DFT results

Within r²SCAN, Sc5TaN6 [C2/m] is found to have a bulk modulus B0 of 235 GPa.